Simulation summary

We ran ωB97X-D3(BJ) on the gas-phase protolysis Sc(Me-amd)3 + N2H4 → Sc(Me-amd)2(NH2NH) + HMe-amd (HMe-amd: N,N'-dimethylacetamidine, Me-amd: N,N'-dimethylacetamidinate) and found that its reacting Sc-N bond length in reactant 1 is 2.18 Å, its Mayer bond order in reactant 1 of the Sc–N bond involved in the reaction is 0.99, its atomic charge of Sc in the first reactant from Hirshfeld population analysis is 0.50 e, its H–N interatomic distance for the bond undergoing reaction in the second reactant is 1.02 Å and its Mayer bond order (MBO) of the reactive H–N bond in the second reactant is 0.99.